DFT results

r2SCAN+rVV10 run on Fe5AsN4 in I-4m2 finished: volume = 12.2 Å³ per atom
r2SCAN run on cubic Ca3LaFe4Sn12 in Pm-3n finished: volume = 23.0 Å³ per atom
r2SCAN run on TiMo2In in P4/nmm finished: volume = 18.3 Å³ per atom
r2SCAN run on orthorhombic ScAl2N3 in Amm2 finished: calculated band gap = 0.88 eV